Simulation summary

| Crystal | Space group | System | Functional | Remark | Result |
|---|---|---|---|---|---|
| Mg2Cd2ZnTe5 | R3m | +1.12% shear strain between [0001] and [1-100] | PET-OMat-S (machine-learned potential) | - | strain energy Es 0.110 meV/atom; shearing stress (τ) 0.109 GPa |
| Ag2AlBSe4 | I-4 | - | DFT-r2SCAN | - | static relative permittivity 9.4 |
| In5NAs4 | Imm2 | - | DFT-PBEsol | - | frequency of the lowest Γ-point optical mode (negative values denote imaginary frequencies) 40.96 cm-1 |
| VC2 | P6/mmm | using the VB2 cell parameters | DFT-r2SCAN | - | DOS within ~0.2 eV of EF 0.726 states/eV per atom; Fermi velocity averaged over the Fermi surface 4.773 10⁵ m/s; spin polarization near the Fermi level 43.58 %; largest local magnetic moment (spin contribution) 0.835 μ_B |
| Ta2PtAl3 | R-3m | - | DFT-PBEsol | - | ρ(300 K) 19.6 μΩ·cm |
| TiW | Pmm2 | - | DFT-HSE06 | doubtful: the average over energy may be far from the value at the Fermi level itself, and can even change the other way | DOS within ~0.2 eV of EF 0.456 states/eV per atom |
| Pb4S3O5 | P1 | - | rev-vdW-DF2 | - | DOS within ~0.4 eV of EF 0.376 states/eV per atom |
| Rb2ZnBr4 | I4/mmm | - | DFT (LDA) | - | computed min. direct gap 2.626 eV |
| Pt3Pd | I4/mmm | under biaxial strain of +1.5% in the (001) plane | rMS-RPBEl | - | computed electronic band gap 0.00 eV |
| Mo2GeSn | R-3m | - | DFT-r2SCAN | without LO-TO splitting | highest optical phonon frequency at Γ 337 cm-1 |
| CaSr3S4 | P4/mmm | under biaxial strain of +3% in the (100) plane | r2SCAN+D3(BJ)-ATM | - | mean atomic volume 27.3 Å3/atom |
| Sr4SnTe5 | I4/mmm | +0.75% uniaxial strain along [001] | DFT-r2SCAN | - | mean transverse normal strain -0.080 % |